Formula & Space group & Method & Remark & Magnetization M [μ_B/atom] \\
\hline
Na₂Ge₂Se₅ & Cmcm & r2SCAN+rVV10 & - & 0.00 \\
K₂Ta₂WO₉ & Cm & r²SCAN & - & 0.00 \\
Sr₂(BH₄)I₃ & P3m1 & LDA & - & 0.00 \\
YAg₃(CN)₆ & R3̄m & r²SCAN & - & 0.00 \\
Sc₇Zr₈Al₅ & P4/m & r²SCAN & the magnetic order is undecided & 0.09 \\
V₃RhH & P4₂/mmc & r2SCAN+rVV10 & - & 0.00 \\
Lu₂AgBiTe₂ & P3̄m1 & r2SCAN+rVV10 & - & 0.00 \\
LaScSb & I4/mmm & r²SCAN & - & 0.60 \\